Computed values

## WVBC (space group Pmn2$_1$, #31), 1/1 SL
DFT-r2SCAN results
mean B–neighbor distance (6 nearest neighbors): 2.346 angstrom